Y2LuScO6 (P-6m2) / PBEsol / E_f -3.58 eV atom⁻¹
Mo2Ru3Ni (P-6m2) / LDA (remark: doubtful: it includes the strain energy of another functional's geometry) / E_f 0.11 eV atom⁻¹
In2SeS (P63mc), Sn substituting for In (site 1 of 4), 1 in 24 / HSE06+D3(BJ) (remark: doubtful: it includes the strain energy of another functional's geometry) / ΔE_sub 1.60 eV
PdAu3Al (C2/m, No. 12) / r²SCAN / mean atomic volume 16.4 Å³/atom
Mg2ZnSnSe4 (I-42m, No. 121) / PBEsol / electron effective mass m* 0.54 m0
Sc2AlIn3Te8 (C2/m) / BLYP (remark: doubtful: it includes the strain energy of another functional's geometry) / ScIn2Te4–ScAl2Te4 mixing energy (Imma endmembers as reference) -6.865 meV per atom
TaO2I (Cmcm, No. 63) / SevenNet-0+D3(BJ) (machine-learned potential) / mean atomic volume 19.1 Å³/atom
MoRu5 (P-6m2, No. 187), W dopant on a Mo site (W_Mo), 16.7% W / r²SCAN / electronic density of states near the Fermi level (within about 0.4 eV) 0.883 states/eV per atom
YScNb2Ge2 (P4mm, No. 99), neutral interstitial H (H_i), 24-atom cell, from the pure elements / PET-OMAD-S (machine-learned potential) / energy of formation -0.79 eV
Ni2PbPtO6 (R3, No. 146), neutral Ni monovacancy (V_Ni) (site 2 of 2), 40-atom cell / PBEsol / electronic density of states near the Fermi level (within about 0.4 eV) 0.366 states/eV per atom / spin polarization P close to the Fermi level -28.41 % / total magnetization of the cell 0.595 Bohr magnetons / largest on-site spin moment 1.161 Bohr magnetons
Pd8AuIn2 (Immm, No. 71), (001) facet, 6.0 Å film / HSE06 (remark: doubtful: it includes the strain energy of another functional's geometry) / surface energy σ 1.44 J m-2
WMo2VS8 (P3m1, No. 156), neutral W on the Mo site (W_Mo) (site 1 of 2), 36-atom cell / HSE06+D3(BJ) / total magnetization of the cell 3.08 Bohr magnetons / largest on-site spin moment 1.165 Bohr magnetons
Mn6BSi2 (P-62m, No. 189) / MACE-MPA-0 (machine-learned potential) / E_f -0.40 eV atom⁻¹
WMo2S3Se3 (P3m1, No. 156), Ta dopant on a Mo site (Ta_Mo) (next to 3 S and 3 Se), 1 in 8 / r²SCAN+D3(BJ) / cell parameter a 3.252 angstrom / lattice constant c 18.80 angstrom / mean distance between the dopant and its 6 nearest neighbours 2.487 angstrom / lattice volume change on a per-atom basis 0.008 %
CaFe2SiP (I4mm, No. 107), (100) facet, 3.9 Å film / r²SCAN / net magnetization 0.90 μB per atom
Bi2Sb2S3Te3 (Pm, No. 6) / r²SCAN+D3(BJ) / electron effective mass m* 0.19 m0
Sc4C2F3 (P-3m1, No. 164), ultrathin sheet, 1 layer / HSE06+D3(BJ) (remark: doubtful: it includes the strain energy of another functional's geometry) / E_f -2.23 eV atom⁻¹
Ti3AuAl2 (P4/mmm) / MACE-MPA-0 (machine-learned potential) / softest optical mode frequency at q = 0 (negative if unstable) 78.12 cm^-1
Rh6Zn5B (Immm, No. 71), (001) facet, 18.4 Å film / AM05 (remark: doubtful: it includes the strain energy of another functional's geometry) / surface energy σ 2.10 J m-2
InAl2BAs4 (R3m, No. 160), (11-20) facet, 5.9 Å film / r²SCAN / surface energy σ 0.54 J m-2
Mo2S2SeTe (R3m, No. 160), P dopant on a S site (P_S) (site 2 of 2), 25% P / r²SCAN+rVV10 / cell parameter a 3.305 angstrom / lattice constant c 38.69 angstrom / mean distance between the dopant and its 3 nearest neighbours 2.384 angstrom / lattice volume change on a per-atom basis -0.130 %
SnGe12Si3 (Pm, No. 6), B dopant on a Ge site (B_Ge) (site 9 of 12), 1 in 24 / r²SCAN / cell parameter a 6.918 angstrom / cell length b 3.942 angstrom / lattice constant c 13.23 angstrom / mean distance between the dopant and its 4 nearest neighbours 2.146 angstrom / lattice volume change on a per-atom basis -3.135 %
Y2CI2, Sc dopant on an Y site (Sc_Y) in a sheet, 1 in 14 / r²SCAN / CBM depth below vacuum 4.49 eV
SrZn4Ge3 (P4/mmm), neutral Sr vacancy, 32-atom cell, from the pure elements / HSE06 (remark: doubtful: it includes the strain energy of another functional's geometry) / energy of formation 2.69 eV